Se (space group P3121)
functional: LDA
bulk modulus K: 39 GPa
measured: Se (phase not stated): bulk modulus 9.1 GPa (298 K, isothermal)

RbNaTa$_2$O$_6$ (space group P4/mmm)
functional: SevenNet-l3i5+D3(BJ) (machine-learned potential)
bulk modulus K: 192 GPa